{"compound": "protonolysis reaction MoO₂Cl₂(g) + CH₃SH(g) → MoO₂(CH₃S)Cl(g) + HCl(g)", "method": "ωB97M-V//ωB97X-D3(BJ)", "remark": "this method missed its lab check on transition metals' reaction enthalpies", "molar reaction enthalpy ΔrH at T = 298 K [kJ/mol]": 21.0, "ΔG of reaction at 100 °C and 1 bar [kJ/mol]": 25.0, "ΔG of reaction at 200 °C and 1 bar [kJ/mol]": 26.5, "ΔG of reaction at 300 °C and 1 bar [kJ/mol]": 27.8, "ΔG of reaction at 400 °C and 1 bar [kJ/mol]": 29.2}